{"formula": "ordered Hf0.5Zr0.5O2", "sg": "P-4m2", "xc": "PBE+U", "calculated electronic band gap [eV]": 4.27}